{"formula": "CuHf4Pd", "sg": "P4/mmm, No. 123", "case": "(102) face", "xc": "r2SCAN", "remark": "perhaps lowered by a distortion", "surface energy σ [J/m2]": 1.96}
{"formula": "Ag4P2S7", "sg": "C2/c, No. 15", "xc": "r²SCAN+rVV10", "modulus of rigidity (G) [GPa]": 16, "Young's modulus E [GPa]": 43}
{"formula": "MnSiZr", "sg": "Pnma, No. 62", "xc": "r2SCAN", "calculated density [g/cc]": 5.93, "energy above the lowest-energy combination of other phases [meV atom⁻¹]": -78, "E_coh [eV/atom]": 5.29, "density of states at the Fermi energy [per eV per atom]": 0.25}
{"formula": "BiIn5", "sg": "R32, No. 155", "xc": "r2SCAN", "calculated density [g/cc]": 7.80, "E_coh [eV/atom]": 2.34, "density of states at the Fermi energy [per eV per atom]": 0.47}
{"formula": "KPt2Se3", "sg": "P-3m1, No. 164", "xc": "r2SCAN", "modulus of rigidity (G) [GPa]": 14, "Young's modulus E [GPa]": 37}
{"formula": "Al2O6W", "sg": "P42/mnm, No. 136", "xc": "r²SCAN+U", "bulk modulus B_0 [GPa]": 242}
{"formula": "NaSbBr4", "sg": "P2/c", "case": "neutral Br vacancy", "xc": "r²SCAN+rVV10", "vacancy-induced change in total magnetic moment [μ_B]": 1}
{"formula": "NaO2Y", "sg": "R-3m, No. 166", "case": "(10-14) face", "xc": "r2SCAN", "IP [eV]": 4.62}
{"formula": "Mn8CoNi9Al18", "sg": "C2/m", "case": "(10-1) surface", "xc": "r2SCAN", "surface energy σ [J/m2]": 1.92}
{"formula": "Hg3In2Se6", "sg": "R3", "xc": "HSE06", "magnetic moment per atom [μB per atom]": 0.00}
{"formula": "fcc Au", "case": "(111) face", "xc": "r2SCAN", "energy of hydrogen adsorption with the regularized-restored SCAN (r²SCAN) functional [eV]": 0.14, "energy of chlorine adsorption with the regularized-restored SCAN (r²SCAN) functional [eV]": -0.18, "E_ads(H) − E_ads(Cl) (r2SCAN) [eV]": 0.32}
{"formula": "MgO5Se2", "sg": "Pbcn, No. 60", "case": "(001) face", "xc": "r2SCAN", "IP [eV]": 6.25}
{"formula": "Ba4F6O", "sg": "P42/nmc, No. 137", "case": "(100) face", "xc": "r2SCAN", "surface energy σ [J/m2]": 0.48}
{"formula": "Pt8U", "sg": "I4/mmm, No. 139", "xc": "r2SCAN", "calculated density [g/cc]": 20.41, "energy above the lowest-energy combination of other phases [meV atom⁻¹]": -21, "E_coh [eV/atom]": 6.09, "density of states at the Fermi energy [per eV per atom]": 0.73}
{"formula": "Al3PtZr2", "sg": "R-3m, No. 166", "case": "(01-15) face", "xc": "r2SCAN", "surface energy σ [J/m2]": 1.98}
{"formula": "Bi3Pt2Sb", "sg": "P21, No. 4", "xc": "r2SCAN", "V/N [Å³ per atom]": 25.1}
{"formula": "PdSeO3", "sg": "P21/m", "xc": "r²SCAN+rVV10", "E_form [eV/atom]": -0.70}
{"formula": "Pd4SrTe2", "sg": "P42/mnm, No. 136", "case": "(210) face", "xc": "r2SCAN", "work function φ [eV]": 3.69}
{"formula": "Al3Mn", "sg": "I4/mmm, No. 139", "case": "(112) face", "xc": "r2SCAN", "remark": "on (112), next to Al and Mn", "r²SCAN barrier height ΔE‡ for dissociating adsorbed N2 [eV]": 1.61, "N2 dissociation barrier starting from the gas-phase molecule at the r2SCAN level [eV]": 1.44, "final-state energy for N2 dissociation onto adjacent sites (r2SCAN) [eV]": -1.47, "transition-state energy E_TS for dissociative adsorption of N2 (r²SCAN) [eV]": 1.440}
{"formula": "TiTa6W5", "sg": "Immm", "case": "(100) surface", "xc": "r2SCAN", "work function φ [eV]": 4.80}
{"formula": "HoGa", "sg": "Pm-3m", "xc": "r2SCAN", "calculated density [g/cc]": 8.85, "energy above the lowest-energy combination of other phases [meV atom⁻¹]": 102, "density of states at the Fermi energy [per eV per atom]": 0.39}
{"formula": "Hf5Sn3", "sg": "P63/mcm, No. 193", "case": "(11-22) face", "xc": "r2SCAN", "work function φ [eV]": 3.95}
{"formula": "Ir2O6Sn", "sg": "P-31m, No. 162", "case": "(11-22) face", "xc": "r²SCAN+rVV10", "work function φ [eV]": 5.45}
{"formula": "Pb3ZrTi2O9", "sg": "Pmm2", "case": "Cu on Pb's site", "xc": "the study of a defect (r²SCAN, along one configuration coordinate)", "FWHM of the defect emission band at 300 K [eV]": 0.66, "total Huang-Rhys (HR) factor of the defect centre": 20.6}
{"formula": "HfSn4Ti6", "sg": "P63/mmc, No. 194", "xc": "r2SCAN", "bulk modulus B_0 [GPa]": 106}
{"formula": "Sb8Te9", "sg": "R-3m, No. 166", "xc": "r²SCAN+D4", "bulk modulus B_0 [GPa]": 30}
{"formula": "Li2O4SiSr", "sg": "P3121, No. 152", "case": "(10-14) face", "xc": "r2SCAN", "surface energy σ [J/m2]": 1.10}
{"formula": "BaLiN", "sg": "P42/mmc, No. 131", "xc": "r2SCAN", "calculated density [g/cc]": 4.25, "energy above the lowest-energy combination of other phases [meV atom⁻¹]": 55, "E_coh [eV/atom]": 3.29}
{"formula": "Cu(H2PO2)2", "sg": "P21/c", "xc": "HSE06", "computed smallest direct band-gap energy E_g,dir [eV]": 4.67}
{"formula": "Ag18Bi5GaSe18", "sg": "P3, No. 143", "case": "NM calculation", "xc": "r²SCAN+rVV10", "computed smallest direct band-gap energy E_g,dir [eV]": 1.17}
{"formula": "α-B2CuO6Sr2", "xc": "r2SCAN", "remark": "with most of the surface rearranged", "ECS flatness": 1.16, "percentage area of the main crystallographic form in the equilibrium habit [%]": 27, "mean specific surface energy of the Wulff polyhedron [J/m2]": 0.86, "E_f of a 5 nm nanoparticle [eV/atom]": -2.536}
{"formula": "Ni4PdPt3", "sg": "P4/mmm", "xc": "r2SCAN", "calculated density [g/cc]": 14.72, "energy above the lowest-energy combination of other phases [meV atom⁻¹]": 16, "E_coh [eV/atom]": 5.06, "density of states at the Fermi energy [per eV per atom]": 1.07}